formula; space group; system; functional; z_max − z_min of the non-H nuclei in the slab [Å]; shortest distance between non-H atoms [Å]
zinc-blende SiGe; F-43m; (110) surface, 9.8 Å film, hydrogen-capped; DFT-PBEsol; 7.801; 2.390